DFT results

clean Ge(100)-p(2×2) with buckled dimers, surface Ge atom (bonded to 3 Ge, and to N of the adsorbate; 0.6 Å below the adsorbate-free surface's top heavy atom) beside the adsorbed product of the step Ta(NMe2)5 → Ta(NMe2)4* + NMe2*, coverage 0.78 per nm² by r²SCAN+rVV10 (remark: the product may have lower forms) -> minimum bond distance r_min(Ge–Ge) 2.46 Å, maximum Ge–Ge bond length 2.62 Å, substrate–adsorbate bond distance d(Ge–N) 2.11 Å